DFT results

* a free-standing (0001) film of 7 cation layers cut from wurtzite (P63mc) ZnO, 2×2 cell, with 2 × (OH⁻ added on the positive face and H⁺ added on the negative face), doped with 1 Be for Zn per 36 Å² cell, dopants in the outermost cation layer at the polarization's negative face: r2SCAN+rVV10 (remark: not checked against measurements) average bond-vector change from doping in cation layer 7, counting from the positively polarized face 0.21 Å